Crystal, Symmetry, System, Functional, Remark, Result
otherwise hydrogen-terminated 4H-SiC(000-1) surface with steps one bilayer high, -, "reaction CH3* → CH3(g) (desorption of a radical) at a surface Si atom at a step's edge, H adsorbed on a neighbouring Si atom, 2.62 nm² slab cell", HSE06-D3(BJ)//r²SCAN+rVV10, not checked against measurements, desorption energy 3.77 eV
aqueous-phase ligand substitution step [Pd(NH3)(H2O)3]²⁺ + NH3 ⇄ [Pd(NH3)2(H2O)2]²⁺ + H2O, -, -, ωB97M-V/C-PCM//B3LYP-D4 with no outer waters, the same calculation in ωB97M-V/SMD missed its lab check, log10 of the binding constant at 25 °C 14.0
Si, No. 227, "B interstitial at the Lomer dislocation, Burgers vector 1/2⟨110⟩, line along ⟨110⟩, glide plane (001), core structure: 5/7 ring, one defect per 15.4 Å of line", r2SCAN, this method missed its lab check; the crystal between the cell's cores is strongly sheared, "binding energy to the dislocation (positive if they attract, Fermi level 0.21 eV above the valence band) 1.47 eV; binding energy to the dislocation (positive if they attract, Fermi level 0.54 eV above the valence band) 2.09 eV"
gas-phase reaction SnCl4 + H2O → SnCl3(OH) + HCl, -, -, PBE0-D3(BJ), not checked against measurements; the saddle lies below the separated products; the barrier from the reactants' complex may be much higher, "activation enthalpy at 298 K (one step, from separated reactants) 55.9 kJ/mol; activation entropy at 298 K and 1 bar (one step, from separated reactants) -129 J/(mol K)"
"(10-10)-cut slab of B4 (wurtzite, P63mc) GaN with 6 cationic layers and vacuum on both sides", -, 2 adsorbed NH3 per face in a 2×1 cell (33 Å²), r²SCAN+rVV10, not checked against measurements, "change from the bulk in the spacing between cation layers 1 and 2 (counted from the surface, mean of both faces) 0.4 %; change from the bulk in the spacing between cation layers 2 and 3 (counted from the surface, mean of both faces) 0.0 %; change from the bulk in the spacing between cation layers 3 and 4 (counted from the surface, mean of both faces) -0.1 %"
single gas-phase pair of neutral B and Na atoms, -, "head-on impact, CM-frame energies, lowest electronic state obtained", scalar-relativistic LDA, not checked against measurements, distance of closest approach (at 1000 eV) 0.2338 Å; distance of closest approach (at 3000 eV) 0.1267 Å
Al–S bond cleavage on electron attachment to gas-phase AlS giving S⁻ and neutral Al, -, -, ωB97M-V//ωB97X-D3(BJ), not checked against measurements, thermochemical threshold energy at 0 K 2.03 eV
clean Mo(110) surface, -, "etch step HBr(g) → Br (on 3 Mo) + H (on 3 Mo) (HBr breaking its H-Br bond), 1.12 nm^2 surface supercell", RPBE//r²SCAN+rVV10, not checked against measurements, reaction energy (from the separated reactants to the product) -1.98 eV
a shorted capacitor of wurtzite Al0.67Sc0.33N (0001) between Ti-ended TiN(111) electrodes, -, "8 cation planes thick, ordered alloy with zigzag chains of the rarer cation, rock-salt TiN strained to fit the film, abrupt single-domain model, with 1 N added for each outermost cation at its top interface", r²SCAN+rVV10, not checked against measurements; the electrode is strained by up to 5.6%; an electrode reconstructed, difference between the polarities in the two interfaces' mean electron barrier (polarized up minus down) -0.51 eV; energy difference between the polarities (polarized up minus down) -2.74 J/m²; voltage on the top electrode that makes both polarities equally stable (to first order) 1.24 V
beta-Si3N4, -, "vacancy–vacancy complex (VSi–VN), N site type: 3 × Si at mean 1.73 Å, spin polarization 0 μB at q = -1 and 1 μB at q = -2, metastable minimum used for q = -1", DD-r²SCAN + one-dimensional multiphonon theory with HSE06 coupling, "a lower electronic state was found; one charge is never the lowest (negative U); near or past the s-wave limit, so it only shows fast capture; such values missed their lab check badly, and real capture can be far faster", direct multiphonon capture cross-section at 300 K (hole capture at charge -2) 3.6e-14 cm²
"aqueous cleavage of the Si-O bond of SiF-O at a corner of the cage Si4O6, whose other corners bear H (a cluster model of SiO2) by water", -, "extra explicit H2O: 3, medium: pure water, mechanism: associative", ωB97M-V/C-PCM//B3LYP-D4, this method missed its lab check; the change with temperature is unreliable, "log10 of the Eyring rate per bond in s⁻¹ (80 °C, in pure water) 6.2; log10 of the Eyring rate per bond in s⁻¹ (160 °C, in pure water) 5.8"
"aqueous conversion of [Zn(C7H6N2)(OH)(H2O)2]⁺ (tetrahedral, singlet, ligand bound by 1 ring N, protonated at ring N) to [Zn(C7H6N2)(OH)(H2O)3]⁺ (trigonal bipyramidal, singlet, ligand bound by 1 ring N, protonated at ring N)", -, "balanced by liquid water; ligand, in any protonation state: benzimidazole", r²SCAN-D4/SMD//B3LYP-D4 with no outer waters, not checked against measurements, standard Gibbs energy change at 25 °C 1.9 kJ/mol
amorphous HfO2 film surface with an areal OH density of 6.7/nm², -, "HfCl4 adsorbed on a full inhibitor layer of ethanol (bound by EtOH + OH* → C2H5O* + H2O; 5.9 per nm²), less one molecule per cell,, simulation cell cross-section 1.19 nm²", optB88-vdW//r²SCAN+rVV10, not checked against measurements; it binds more strongly between the inhibitors; one patch of a glass that a learned potential made, molecular adsorption energy (negative if bound) -0.77 eV
decomposition of surface-bound SiH3SiH to surface-bound SiH3 and SiH on silicon-terminated tetragonal WSi2(112), -, -, rev-vdW-DF2, -, Si-Si distance in the transition state (breaking bond) 2.60 Å; magnitude of the transition state's imaginary frequency (rigid slab) 135 cm-1; net Bader charge on the adsorbate in the transition state -0.06 e; zero-point correction to the forward barrier -0.05 eV
amorphous Al2O3 film surface with an areal OH density of 7.2/nm², -, "reaction O-H* + Ru(EtCp)2 → O-Ru(EtCp)* + EtCpH (Ru(EtCp)2 = bis(ethylcyclopentadienyl)ruthenium) at a full inhibitor layer of acetic acid (bound by AcOH + OH* → C2H3O2* + H2O; 5.4 per nm²), at a gas pressure of 10 Pa, in a 1.11 nm² simulation cell", transition-state theory on ωB97M-V//r²SCAN+rVV10, "not checked against measurements; crowded by its periodic images; from a constrained structure, not a true saddle; one patch of a glass that a learned potential made; the final products' energy is unknown; the reference layer relaxed to a lower form; the slab has a lower form; with estimated vibrations", "log10 of the net rate per site in s⁻¹, ignoring competing reactions (150 °C) -70.9; log10 of the net rate per site in s⁻¹, ignoring competing reactions (250 °C) -57.8; log10 of the net rate per site in s⁻¹, ignoring competing reactions (350 °C) -48.9"
rutile TiO2, P42/mnm, "Hf on Ti's site, charge 0, atom: Ti with 6 O at 1.92 to 2.01 Å, 3.0 Å from the defect", r²SCAN ΔSCF, "such values missed their lab check, which had only other elements", core-level Ti 2p binding-energy shift (relative to the perfect crystal) -0.07 eV; initial-state part of the Ti 2p shift (relative to the perfect crystal) -0.10 eV; final-state (screening) part of the Ti 2p shift (relative to the perfect crystal) 0.03 eV
gas-phase reaction e + SiH2(NSi2H6) → SiH2 + NSi2H6⁺ + 2e with rearrangement of the cation, -, -, ωB97M-V//ωB97X-D3(BJ), not checked against measurements, thermochemical threshold energy at 0 K 9.33 eV
gas-phase dissociative electron attachment e⁻ + SiH2(iPr) → SiH2 + iPr⁻, -, -, PBE0-D3(BJ)//ωB97X-D3(BJ), not checked against measurements, thermochemical threshold energy at 0 K 2.95 eV
clean W(110) surface, -, "trimethylaluminium adsorbed on a full inhibitor layer of acetic acid (bound by AcOH → C2H3O2* + ½ H2; 7.4 per nm²), simulation cell cross-section 1.48 nm²", r²SCAN+rVV10, not checked against measurements, molecular adsorption energy (negative if bound) -1.30 eV
gas-phase protolysis RhCp(CO)2 + HCOOH → Rh(HCOO)(CO)2 + CpH, -, -, PBE0-D3(BJ)//ωB97X-D3(BJ), the same calculation in ωB97M-V missed its lab check on transition metals' reaction enthalpies, reaction enthalpy at 298 K 72.9 kJ/mol
Ge-Si bond-breaking step in wet etching of SiGe (modeled by the GeH(SiH3)2-SiH3 cluster) by liquid water, -, "+3 explicit H2O, pure H2O, direct, no adduct, not the lowest path found", r²SCAN-D4/SMD//B3LYP-D4, "this method missed its lab check; rough, as a constrained structure stands in for a saddle; ωB97M-V's barriers for Ge and SiGe are far above those from measured etch rates", Gibbs energy barrier at 25 °C (largest rise from the reactants or any minimum reached first) 205.0 kJ/mol
Pca2₁ ZrO2 with 6.25% La on cation sites and 3.12% F on anion sites, -, "no applied stress, one SQS realization with cell contents Zr30La2O62F2", PBEsol, not checked against measurements, lattice constant a 5.292 Å; lattice constant b 5.094 Å; lattice constant c 5.118 Å
cleavage of the Ge–O bond by H2O2 (O–O bond retained) in water for the GeCl3-OGeH3 cluster model of GeO2, -, "associative pathway, 3 additional explicit waters, etchant concentration 1 mol/L", ωB97M-V/C-PCM//B3LYP-D4, this method missed its lab check, "Gibbs energy of the third intermediate relative to the separated reactants (adduct, 25 °C) 44.6 kJ/mol; Gibbs energy of the fourth transition state relative to the separated reactants (Ge-O forms, 25 °C) 41.5 kJ/mol; Gibbs energy of the fourth intermediate relative to the separated reactants (adduct, 25 °C) 30.1 kJ/mol; Gibbs energy of the fifth intermediate relative to the separated reactants (adduct, 25 °C) 60.5 kJ/mol; Gibbs energy of the sixth intermediate relative to the separated reactants (adduct, 25 °C) 33.3 kJ/mol; Gibbs energy of the seventh transition state relative to the separated reactants (Ge-O breaks, 25 °C) 54.6 kJ/mol"
perovskite BaTiO3, -, "(111) film at +2% biaxial strain, space group Cm, pseudocubic axes a ≤ b ≤ c", PBEsol on r²SCAN+rVV10 geometries, not checked against measurements, mean Born effective charge of Ba along a 2.78 e; mean Born effective charge of Ba along b 2.80 e; mean Born effective charge of Ba along c 2.79 e; mean Born effective charge of Ti along a 5.83 e; mean Born effective charge of Ti along b 5.72 e; mean Born effective charge of Ti along c 5.71 e
w-Al0.83Sc0.17N:La with La at 8.33% of cation sites, -, "no applied stress, one SQS realization with cell contents Al36Sc8La4N48", r2SCAN, -, static permittivity perpendicular to c (at fixed strain) 10.35; static permittivity along c (at fixed strain) 13.44
gaseous MoH6⁻, -, "doublet, anion of: molybdenum hexahydride", ωB97X-D3(BJ), -, shortest Mo-H distance (center to ligand) 1.690 Å; longest Mo-H distance (center to ligand) 1.790 Å; smallest H-Mo-H angle 65 degrees; largest H-Mo-H angle 140 degrees
clean Ru(0001) surface, -, "reaction BuSH → C4H9S* + H* (by C-H scission; BuSH = butanethiol), simulation cell cross-section 1.01 nm²", RPBE//r²SCAN+rVV10, not checked against measurements, "reaction energy (from the separated reactants to the adsorbed products, with the surface annealed) -0.45 eV"
CHCHCCHCHCHC adsorbed on Rh(111), -, -, rev-vdW-DF2, -, net Bader charge on the adsorbate -0.69 e; work function change on adsorption (one adsorbate per 1.01 nm²) -0.91 eV; highest harmonic wavenumber of the adsorbate 3069 cm-1
single gas-phase pair of neutral Cl and Os atoms, -, "lowest-energy state found, separate α and β spatial orbitals", scalar-relativistic r²SCAN, -, net number of unpaired spins (0.3 Å apart) 1; net number of unpaired spins (0.35 Å apart) 1; net number of unpaired spins (0.4 Å apart) 1; net number of unpaired spins (0.45 Å apart) 1; net number of unpaired spins (0.5 Å apart) 1; net number of unpaired spins (0.6 Å apart) 1
the gas-phase ion-pair formation e⁻ + SnMeCl3 → SnMeCl2⁺ + Cl⁻ + e⁻, -, -, PBE0-D3(BJ)//ωB97X-D3(BJ), not checked against measurements, thermochemical threshold energy at 0 K 7.99 eV
the gas-phase ion-pair formation e⁻ + SnOI2 → SnI2⁺ (rearranged) + O⁻ + e⁻, -, -, CCSD(T)//ωB97X-D3(BJ), not checked against measurements, thermochemical threshold energy at 0 K 10.03 eV
"V_O defect in amorphous In-Ga oxide, In/Ga = 1/5", -, "180-atom supercell, sample 1", r2SCAN, a learned potential made the glass; not checked against measurements; the RPA puts such levels lower in energy, "transition level below conduction band (+2/0, between each charge's most stable site) -0.24 eV"